compound & system & theory & remark & sublimation energy excluding zero-point and thermal contributions [kJ mol⁻¹] & Δ_subH at 298 K [kJ mol⁻¹] & E(unrelaxed isolated molecule) − E(crystal per molecule) [kJ mol⁻¹] & ΔE_relax (isolated molecule, crystal geometry → optimized geometry) [kJ mol⁻¹] \\
\hline
solid C10H20ClN2Sb (SMILES CC(C)(C)[N]1C=C[N](C(C)(C)C)[Sb]1[Cl]) & 8-formula-unit primitive cell of the Pbca molecular solid & rev-vdW-DF2 & this method missed its lab check on differences between like compounds; the crystal's bond lengths may be wrong, to judge by measurements; the molecule's bonding changes as it leaves the crystal; this functional's sublimation energies depend on the pseudopotentials & 117.0 & 111.5 & 128.3 & -11.3 \\